Simulation summary

When C diffusion along the coincidence interface of Cu(111) with C-terminated 3C-SiC(-1-1-1) (13:9 lattice match, 13.9° rotation, strains of -1.4% and -1.4% in SiC) is calculated with RPBE (remark: the same calculation in r2SCAN missed its lab check; an idealized interface), the energy of C in the substitutional position above its ground-state configuration there is 0.46 eV and the excess energy of C on an interstitial site over the most favorable C configuration there is 0.00 eV.
When C diffusion along the coincidence interface of W(001) with TiN(001) (matched at 8:9 surface cells, rotated by 45°, TiN strained by -0.2% and -0.2%) is calculated with PBEsol (remark: the same calculation in r2SCAN missed its lab check; an idealized interface), the energy of C in the substitutional position above its ground-state configuration there is 0.54 eV and the excess energy of C on an interstitial site over the most favorable C configuration there is 0.00 eV.
When C diffusion along the coherent interface of Cu(111) with two sheets of h-BN (1:1 lattice match, 0° rotation, strains of 0.7% and 0.7% in BN) is calculated with r²SCAN+rVV10 (remark: the same calculation in r2SCAN missed its lab check; an idealized interface), the energy of C in the substitutional position above its ground-state configuration there is 0.64 eV and the excess energy of C on an interstitial site over the most favorable C configuration there is 0.00 eV.
We ran RPBE on C diffusion along the (11-21)[1-100] symmetric tilt grain boundary in hcp Ru (remark: the same calculation in r2SCAN missed its lab check) and found that its energy of C in the substitutional position above its ground-state configuration there is 1.26 eV and its excess energy of C on an interstitial site over the most favorable C configuration there is 0.00 eV.